When monoclinic Al3AgSn (Cm) (at 10 GPa) is calculated with SevenNet-l3i5 (machine-learned potential) (remark: doubtful), the volume per atom is 17 Å³/atom.
When monoclinic GaAl5Sb6 (Pm) (+2.25% shear strain between [010] and [100]) is calculated with PBEsol, the strain-induced change in total energy is 1.457 meV atom⁻¹ and the shearing stress (τ) is 0.709 GPa.
We ran vdW-DF2 on Ba2Sb (I4/mmm) and found that its volume per atom is 46 Å³/atom.
We ran WC on Sn2Pb2Se3Te (P4/mmm) and found that its calculated band gap is 0.0 eV.
We ran MACE-MPA-0 (machine-learned potential) on rhombohedral ordered MgIn0.5Ga1.5O4 (R-3m) (+0.8% biaxial strain in the (0001) plane) and found that its strain-induced change in total energy is 1.395 meV atom⁻¹ and its mean in-plane normal stress in the tension-positive convention is 2.430 GPa.
When δ′-niobium nitride is calculated with PET-MAD-S 1.6 (machine-learned potential), the ΔH_f is -1.2 eV atom⁻¹. Experimentally, NbN (phase not stated) has a formation enthalpy of -237.7 kJ/mol (298 K).
When rhombohedral Ni3Pb2S2 (R-3m) (+1% biaxial strain in the (0001) plane) is calculated with PBEsol, the strain-induced change in total energy is 1.027 meV atom⁻¹ and the mean in-plane normal stress in the tension-positive convention is 1.132 GPa.
When tetragonal KIr4O8 (I4/m) (-2% biaxial strain in the (001) plane) is calculated with PBE (remark: doubtful), the density of states within about 0.4 eV of the Fermi energy is 0.522 states/eV per atom and the strain-induced change in total energy is 6.772 meV atom⁻¹.